Formula  Space group  Theory  V/N [Å^3/atom]
AlFe₅V₄  P4/mmm  r²SCAN  12.3